{"formula": "the reaction acac* + N2H4* → Hacac* + NH2NH* on Ru(10-11)", "case": "Hacac: acetylacetone (enol), acac: acetylacetonate", "xc": "harmonic transition-state theory on r2SCAN+rVV10//rev-vdW-DF2", "remark": "the same calculation in rev-vdW-DF2 missed its lab check on barriers; the barrier may be too low, as DFT didn't follow the whole path", "log10 of the forward rate constant in site⁻¹ s⁻¹ at 200 °C and unit coverages": 3.4, "log10 of the forward rate constant in site⁻¹ s⁻¹ at 300 °C and unit coverages": 5.1, "log10 of the forward rate constant in site⁻¹ s⁻¹ at 400 °C and unit coverages": 6.2, "log10 of the reverse rate coefficient in s⁻¹ per surface site at 300 °C, for unit coverages of the reacting species": 5.4}
{"formula": "reaction cyclo[C(CH3)(O)CHCHCHCHCH]* → PhMe* + O* on Mo(110)", "xc": "harmonic transition-state theory on optB88-vdW//rev-vdW-DF2", "remark": "the same calculation in rev-vdW-DF2 missed its lab check on barriers", "log10 of the forward rate constant in s⁻¹ at 200 °C": 12.3, "log10 of the forward rate constant in s⁻¹ at 300 °C": 12.4, "log10 of the forward rate constant in s⁻¹ at 400 °C": 12.6, "log10 of the reverse rate coefficient in s⁻¹ per surface site at 300 °C, for unit coverages of the reacting species": -4.3}